First-principles data

LAK on r2SCAN geometries run on non-crystalline In–Ga–Zn oxide with [In]:[Ga]:[Zn] = 5:1:3, O atom (bonded to 2 In and 2 Zn at 1.92 to 2.20 Å), sample 5, generated by quenching, no defect introduced (remark: such values missed their lab check; a learned potential made the glass) finished: quadrupole coupling C_Q of ¹⁷O = 1.98 MHz
HSE06 ΔSCF on r2SCAN geometries run on Ga-Zn-O in the amorphous phase (Ga:Zn at. ratio 5:1), O atom (neighbours Ga at 1.84 Å (which has 4 O), Ga at 1.91 Å (5 O), Ga at 1.98 Å (5 O)), sample 5, generated by quenching, no defect introduced (remark: not checked against measurements; a learned potential made the glass) finished: core-level O 1s binding-energy shift (relative to its element's mean in the defect-free film) = -0.18 eV
r2SCAN on r2SCAN+rVV10 geometries run on β-Si3N4(0001) with 6.0 OH and 6.0 NH per nm², Al atom (bonded to 3 C, and to O of the surface) of intact adsorbed AlEt3, coverage 0.67 per nm² (remark: the surface is metastable, as it has a lower form) finished: Bader charge of Al (ground state) = 2.30 e, Bader charge of Al (with the core hole, counting its charge) = 2.37 e, adsorbate's gain of Bader electrons with the core hole (which overstates the charge transfer) = 0.13
PBEsol with a finer k-mesh on r2SCAN+rVV10 geometries run on short-circuited TiN(111)/Al0.67Sc0.33N(0001)/TiN(111) capacitor with a wurtzite film and Ti-terminated electrodes, 8 cation monolayers, minority cation in zigzag chains, rock-salt TiN adapted to the film's in-plane lattice, sharp single-domain model, top contact with its interfacial metal plane replaced by Nb, polarization pointing from the bottom interface toward the top (remark: the same calculation in HSE06 missed its lab check; the electrode is strained by up to 5.6%) finished: electron barrier (interface that the polarization points away from) = 0.50 eV, electron barrier (interface that the polarization points toward) = 1.40 eV, hole barrier (interface that the polarization points away from) = 2.39 eV, hole barrier (interface that the polarization points toward) = 1.49 eV
LDA on r2SCAN+rVV10 geometries run on shorted metal-ferroelectric-metal structure of Pca2_1 Hf0.5Zr0.5O2(001) with Ag(111) as top and bottom electrodes, ferroelectric: ordered alloy, 8 cation layers, single domain, electrodes: FCC Ag strained to the ferroelectric, interfaces: abrupt, polarization reference: cubic fluorite (remark: not checked against measurements) finished: out-of-plane electric field in the film (negative if it opposes the polarization) = 2.8 MV/cm
transition-state theory on r2SCAN+rVV10 run on a single H adatom on Os(0001) (remark: this method missed its lab check on barriers; only a scale, as the barrier is under 3 kT) finished: rate per path of hopping in the easiest direction (250 °C) = 1.2e+12 s⁻¹, rate per path of hopping in the easiest direction (400 °C) = 2.2e+12 s⁻¹
LAK on r2SCAN geometries run on GaP (F-43m) with Ge on 1.56% of the Ga sites (3.9×10²⁰ cm⁻³), periodic array of neutral dopants, at the undoped r2SCAN lattice, no spin-orbit coupling (remark: not checked against measurements; its carriers are neither clearly free nor bound) finished: energy of the conduction valley at L relative to the band edge (undoped host) = 0.229 eV, energy of the conduction valley at Γ relative to the band edge (undoped host) = 0.660 eV
HISS run on F_O in amorphous In-Ga-Zn-O (In:Ga:Zn = 2:1:1), fourfold O site in the pristine host, with Zn at 1.94 Å and In at 2.12, 2.14 and 2.19 Å (remark: a learned potential made the glass; not checked against measurements; one site in one model) finished: Fermi level, counted upwards from the conduction band minimum, at which the ion takes two electrons and parts into a neutral O vacancy and a distant ion (charge +1) = 0.35 eV